r²SCAN run on (010) CaB₂O₄ surface in P2₁ finished: γ_surf = 0.9 J/m2